Computed values

formula, symmetry, system, functional, remark, result
ZnIrMg, "Imma, no. 74", -, r2SCAN, -, density of electronic states g(E) within roughly 0.2 eV on either side of the Fermi level 0.515 states/eV per atom; ħω_p (directional average) 5.087 eV; direction-averaged ρλ 11.89 10⁻¹⁶ Ω m²
Pd3Ca2Si, "R-3m, no. 166", "+2% equibiaxial strain in (11-20), other strain components zero", optB88-vdW, -, "density of electronic states g(E) within roughly 0.2 eV on either side of the Fermi level 0.326 states/eV per atom; ΔE vs. the undeformed cell 9.819 meV/atom; average in-plane normal stress (+ tensile, − compressive) 4.127 GPa"
ZnAu2SiO4, "I-4, no. 82", -, PBEsol, -, density of electronic states g(E) within roughly 0.2 eV on either side of the Fermi level 0.432 states/eV per atom
AlFeMn2, "P4/mmm, no. 123", -, LDA (VWN), -, density of electronic states g(E) within roughly 0.2 eV on either side of the Fermi level 0.888 states/eV per atom; mean magnitude of the group velocity on the Fermi surface 2.499 10⁵ m/s; spin polarization around the Fermi energy 10.06 %; largest atomic spin magnetic moment 1.775 Bohr magnetons
Rh3W, "P63/mmc, no. 194", -, AM05, doubtful, density of electronic states g(E) within roughly 0.2 eV on either side of the Fermi level 0.734 states/eV per atom
ordered Si0.5Ge0.125Sn0.375, "R3m, no. 160", "(0001) biaxial strain, ε = +1%", LDA, -, density of electronic states g(E) within roughly 0.2 eV on either side of the Fermi level 0.172 states/eV per atom
AlRh3La2, "R-3m, no. 166", -, PBEsol, -, density of electronic states g(E) within roughly 0.2 eV on either side of the Fermi level 0.400 states/eV per atom; Voigt–Reuss–Hill shear modulus 44.60 GPa; Young's modulus (Voigt–Reuss–Hill average) 119.6 GPa; C11 202.1 GPa; C12 60.41 GPa; C13 93.62 GPa
ordered BaZn2Al0.5Ga0.5Pb, "Amm2, no. 38", -, r2SCAN+rVV10, doubtful, density of electronic states g(E) within roughly 0.2 eV on either side of the Fermi level 0.361 states/eV per atom
Si7C, P-4m2, +0.5% biaxial strain in the (001) plane, r2SCAN, "doubtful: the average over energy may be far from the value at the Fermi level itself, and can even change the other way", density of electronic states g(E) within roughly 0.2 eV on either side of the Fermi level 0.024 states/eV per atom
RhNb, "P21/m, no. 11", -, PBEsol, -, density of electronic states g(E) within roughly 0.2 eV on either side of the Fermi level 0.809 states/eV per atom; mean magnitude of the group velocity on the Fermi surface 4.293 10⁵ m/s; ħω_p (directional average) 5.692 eV; direction-averaged ρλ 8.415 10⁻¹⁶ Ω m²
AlNi3Ti2, "P4/mmm, no. 123", using the Ti2Ru3Al cell parameters, HSE06, -, density of electronic states g(E) within roughly 0.2 eV on either side of the Fermi level 0.581 states/eV per atom
ordered Hf0.25Ti0.75N, "Pmmm, no. 47", -, optPBE-vdW, -, density of electronic states g(E) within roughly 0.2 eV on either side of the Fermi level 0.413 states/eV per atom
Co5AlTa2, "C222, no. 21", +1.2% strain applied along the [100] axis, OFR2, -, density of electronic states g(E) within roughly 0.2 eV on either side of the Fermi level 0.821 states/eV per atom; spin polarization around the Fermi energy -36.74 %; largest atomic spin magnetic moment 1.187 Bohr magnetons
SnCoCuAu, "P3m1, no. 156", external pressure of 15 GPa, HSE06, -, density of electronic states g(E) within roughly 0.2 eV on either side of the Fermi level 0.255 states/eV per atom; mean magnitude of the group velocity on the Fermi surface 6.767 10⁵ m/s
Ag3Ti2, "C2/m, no. 12", -, r2SCAN, -, density of electronic states g(E) within roughly 0.2 eV on either side of the Fermi level 0.672 states/eV per atom; spin polarization around the Fermi energy 15.59 %; largest atomic spin magnetic moment 1.387 Bohr magnetons
Ba2Pd3Ga, Pmm2, -, r2SCAN+SOC, -, density of electronic states g(E) within roughly 0.2 eV on either side of the Fermi level 0.444 states/eV per atom
NbSi2C3, "Imm2, no. 44", -, rSCAN, -, density of electronic states g(E) within roughly 0.2 eV on either side of the Fermi level 0.388 states/eV per atom
AlTi2C, "R-3m, no. 166", -, HISS, -, density of electronic states g(E) within roughly 0.2 eV on either side of the Fermi level 0.226 states/eV per atom; mean magnitude of the group velocity on the Fermi surface 6.127 10⁵ m/s
GaSc2C, "R3m, no. 160", using the Ti2GaC cell parameters, HSE06, -, density of electronic states g(E) within roughly 0.2 eV on either side of the Fermi level 0.393 states/eV per atom; mean magnitude of the group velocity on the Fermi surface 4.151 10⁵ m/s
Al2Pt2Ba, "I4/mmm, no. 139", using the BaPt2Zn2 cell parameters, optPBE-vdW, -, density of electronic states g(E) within roughly 0.2 eV on either side of the Fermi level 0.528 states/eV per atom
VTi2Si2, "P4/mbm, no. 127", -0.5% strain applied along the [110] axis, optB86b-vdW, -, density of electronic states g(E) within roughly 0.2 eV on either side of the Fermi level 0.552 states/eV per atom
AlMoB4, "P6/mmm, no. 191", -2.4% strain applied along the [1-100] axis, LDA, -, density of electronic states g(E) within roughly 0.2 eV on either side of the Fermi level 0.359 states/eV per atom; ΔE vs. the undeformed cell 9.041 meV/atom; tension-positive uniaxial stress -14.25 GPa
CuLuNO, "P4/mmm, no. 123", -, r2SCAN+rVV10, -, density of electronic states g(E) within roughly 0.2 eV on either side of the Fermi level 0.471 states/eV per atom; mean magnitude of the group velocity on the Fermi surface 3.681 10⁵ m/s
RuSrBa2S6, "I4/m, no. 87", -, r2SCAN, -, density of electronic states g(E) within roughly 0.2 eV on either side of the Fermi level 0.359 states/eV per atom; largest atomic spin magnetic moment 0.000 Bohr magnetons
SiSn, P3m1, +1.2% biaxial strain in the (10-10) plane, OFR2, -, density of electronic states g(E) within roughly 0.2 eV on either side of the Fermi level 0.180 states/eV per atom
ordered Hf0.5Zr0.5B2, "P6/mmm, no. 191", -, revTPSS, -, density of electronic states g(E) within roughly 0.2 eV on either side of the Fermi level 0.107 states/eV per atom
Pt8VNb, "Cmmm, no. 65", -, r2SCAN+D3(BJ), -, density of electronic states g(E) within roughly 0.2 eV on either side of the Fermi level 0.922 states/eV per atom
LiCeGe, "P63/mmc, no. 194", -, PBEsol, doubtful, density of electronic states g(E) within roughly 0.2 eV on either side of the Fermi level 2.320 states/eV per atom
Sn3TeS2Se3, "P3m1, no. 156", -, LDA, -, density of electronic states g(E) within roughly 0.2 eV on either side of the Fermi level 0.168 states/eV per atom
NbWCN, "Pmma, no. 51", -, OFR2, -, density of electronic states g(E) within roughly 0.2 eV on either side of the Fermi level 0.222 states/eV per atom
NbLuSi, "P4/nmm, no. 129", -, PBEsol, -, density of electronic states g(E) within roughly 0.2 eV on either side of the Fermi level 0.933 states/eV per atom
Ni3Ge, P63/mmc, -, PBEsol+SOC, -, density of electronic states g(E) within roughly 0.2 eV on either side of the Fermi level 0.665 states/eV per atom